In$_2$O$_3$ (space group Ia-3) with 6.25% of the In atoms replaced by Nb (1.9×10²¹ cm⁻³) (neutral dopants periodically arranged on sites of symmetry 2 with 6-fold oxygen coordination, undoped lattice constants from r2SCAN, SOC omitted) was studied in TASK on r²SCAN geometries (remark: the same calculation in HSE06 missed its lab check; another form is close in energy, and other methods may prefer it), where its calculated shift in band-gap energy when the undoped host is given as many electrons, balanced by a uniform positive background charge equals -0.098 eV, its absorption-edge upshift ΔE (undoped host + jellium, same electron concentration n) equals 1.543 eV, its optical effective mass for the same electron doping modelled by a uniform neutralising background instead of dopants equals 0.458 m₀ and its unscreened ħω_p (undoped host, same electron count, jellium background) equals 2.40 eV.
As-doped Si$_3$Ge (P-4m2, 2.08% of Si sites substituted, 7.5×10²⁰ cm⁻³) (ordered alloy, periodic array of neutral dopants, site beside 2 Si and 2 Ge, at the undoped r2SCAN lattice, site symmetry mm2, no spin-orbit coupling) was studied in HSE06 on r²SCAN geometries (remark: this method missed its lab check; another form is close in energy, and other methods may prefer it), where its calculated shift in band-gap energy when the undoped host is given as many electrons, balanced by a uniform positive background charge equals -0.038 eV.
Within TASK on r²SCAN geometries, the P-4m2 phase of Si$_3$Ge in which arsenic substitutes for 12.5% of the germanium atoms (1.5×10²¹ dopants per cm³) (ordered alloy, neutral dopants in a periodic supercell, undoped r2SCAN lattice parameters, without SOC) (remark: the same calculation in HSE06 missed its lab check) is found to have a calculated shift in band-gap energy when the undoped host is given as many electrons, balanced by a uniform positive background charge of -0.044 eV.
InGaZnO$_4$:Si (R3m, 11.1% substitution on the Zn site, [Si] = 1.4×10²¹ cm⁻³) (crystal with separate Ga and Zn layers, neutral dopants in a periodic supercell, undoped r2SCAN lattice parameters, without SOC) was studied in HSE06 on r²SCAN geometries (remark: this method missed its lab check), where its calculated shift in band-gap energy when the undoped host is given as many electrons, balanced by a uniform positive background charge equals -0.200 eV, its absorption-edge upshift ΔE (undoped host + jellium, same electron concentration n) equals 1.808 eV, its optical effective mass for the same electron doping modelled by a uniform neutralising background instead of dopants equals 0.593 m₀ and its unscreened ħω_p (undoped host, same electron count, jellium background) equals 2.52 eV.